BLYP run on barium cobalt iridium arsenide Ba2Co3IrAs4 (C222, #21) finished: average DOS within approximately ±0.4 eV of the Fermi level = 0.718 states/eV per atom, spin polarization near the Fermi level = 9.33 %, maximum spin magnetic moment on a single atom = 0.587 μB